[MACE-MPA-0 (machine-learned potential)] orthorhombic Pt2Y3Si3 in Cmcm: V/N = 19.7 Å3/atom